Calculated properties

## monoclinic LiBe4In4Al5Si6N20 (Pc)
DFT-HSE06 results
net magnetization: 0.00 μB/atom

## rhombohedral ZrFe2Cu (R-3m)
DFT-r2SCAN results
formation energy: -0.04 eV per atom